Computed values

With PET-OMAD-S (machine-learned potential), we obtain for orthorhombic iron diarsenide in Pnnm, #58 (20 GPa) a lattice thermal conductivity (κ_xx + κ_yy + κ_zz)/3 at 300 K of 64.28 W/m-K and an average lattice thermal conductivity of the isotopically pure crystal at 300 K of 64.73 W/m-K. Calculations on rhombohedral AlBP₂ in R3m, #160 (uniaxial strain ∥ [0001]: -0.8%) with HSE06@PBE yield a computed energy band gap of 1.24 eV. Calculations on tetragonal TaRuRhAl in P4mm, #99 with r2SCAN yield a mean density of states in a window of roughly ±0.2 eV centred on E_F of 0.553 states/eV per atom and a mean Fermi velocity ⟨v_F⟩ of 4.567 10⁵ m/s. Calculations on Ag3Sb in P-3m1 with r2SCAN yield a bulk resistivity at room temperature of 13.7 uOhm cm. Experimentally, Ag3Sb (phase not stated) has a resistivity of 108 μΩ cm.